Simulation summary

strontium zinc sulfide (Sr2ZnS3) (Pnma)
functional: DFT (r2SCAN)
binding energy of a hydrogen-like donor: 66.1 meV
orbital radius of a hydrogen-like donor: 9.2 Å
static permittivity that screens a point charge: 11.9